We ran PBEsol on r2SCAN+rVV10 geometries on a short-circuited capacitor of tetragonal P4mm PbZr0.5Ti0.5O3(001) with Ir-terminated IrAl(001) electrodes (16 cation planes thick, ending in (Zr,Ti)O2 below and PbO above, ordered alloy, CsCl-type IrAl strained to fit the film, abrupt single-domain model, polarized away from the top interface) (remark: not checked against measurements; the electrode is strained by up to 5.7%; carriers spilled into the film in r2SCAN+rVV10, so barriers and fields reflect a pinned band edge, not the interface) and found that its E⊥ in the film (normal to the film plane, negative if opposing P) is -4.4 MV/cm.
When a wurtzite Al0.67Sc0.33N(0001) film sandwiched between Ti-terminated TiN(111) electrodes under short-circuit conditions (8 cation planes thick, ordered alloy with zigzag chains of the minority cation, rock-salt TiN strained to the film, abrupt single-domain model, Ta replacing the metal in the electrode's first plane at the top interface, P pointing away from the top interface) is calculated with r2SCAN+rVV10 (remark: not checked against measurements; the electrode is strained by up to 5.6%; an electrode reconstructed), the E⊥ in the film (normal to the film plane, negative if opposing P) is 5.8 MV/cm.